Computed values

We ran linear response in r2SCAN on Pd2PtTl (I4/mmm, tetragonal) and found that its electron-phonon coupling constant λ (r2SCAN) is 0.16.